Simulation summary

[WC] PtSn2, (111)-oriented film, approx. thickness 11 Å, In instead of the outermost Sn: work function = 4.22 eV
[DFT-PBEsol] Na2LiNi3O6 (space group P-1, No. 2), (001) surface plane, 18.6 Å thick film: work function = 3.50 eV
[AM05] NbMo (space group Cmmm, No. 65), (100) surface plane, 4.8 Å thick film: work function = 3.18 eV
[DFT-PBE] C54-TiSi2, (001) surface plane, 4.3 Å thick film: work function = 3.97 eV; vs experiment: TiSi2 (Fddd): work function = 3.95 eV
[WC] Si2CGe (space group P3m1, No. 156), (11-20) surface plane, 3.4 Å thick film: work function = 4.46 eV
[DFT-PBE] ordered Ba0.5Sr0.5Mg (space group Cm, No. 8), (010) surface plane, 8.1 Å thick film: work function = 2.69 eV
[DFT-PBEsol] MoSSe, arsenic replacing sulfur (AsS) in a sheet, 8.33% As doping (remark: doubtful): work function = 5.25 eV
[DFT (LDA)] Ti2CoCu (space group P21/m, No. 11), (010) surface plane, 9.0 Å thick film: work function = 3.99 eV